crystal & space group & functional & shear modulus [GPa] & elastic modulus [GPa] \\
\hline
SrCuN & P4/mmm & r2SCAN+rVV10 & 46 & 119 \\
ordered K0.75Na0.25Ir2ZnGe2 & P4mm & r²SCAN & 30 & 70 \\
MnCo5Pt4 & C2 & r²SCAN & 80 & 212 \\
Cs5Na24 & I-43m & r²SCAN & 2 & 5 \\
Hf26Nb2Mo4C19N13 & P4/mmm & r²SCAN & 187 & 454 \\
Ni6Cu3Ga2Si & I4/mmm & r²SCAN & 75 & 199 \\
Zn4B6O13 & I-43m & r2SCAN+rVV10 & 94 & 244 \\
ordered TiGe0.125Si0.875 & P-1 & r²SCAN & 102 & 250 \\